Computed values

Q: What does DFT (r2SCAN) give for Ba2Bi2O5 in P21/c (-0.75% uniaxial strain along [010])?
A: The theoretical E_g^dir is 2.394 eV.

Task: estimate the DFT (PBEsol) result for NaAg2YCl6 in R3.
Answer: electron effective mass 0.41 m_e

Q: What does OFR2 give for monoclinic WTiSn₂Se₈ in C2/m, monoclinic?
A: The theoretical E_gap is 0.00 eV.

Q: What does DFT (r2SCAN) give for tetragonal BaLaTi₂O₆ in P4/mmm, tetragonal (at p = 20 GPa)?
A: The lattice parameter along the a axis is 3.858 Å, the length of lattice vector c is 7.687 Å, the crystallographic density D_x is 6.793 g/cm3, the mean nearest-neighbor separation is 2.076 Å, the shortest center-to-vertex distance in the Ti coordination polyhedron is 1.911 Å and the largest Ti–ligand distance in the first coordination shell is 1.932 Å.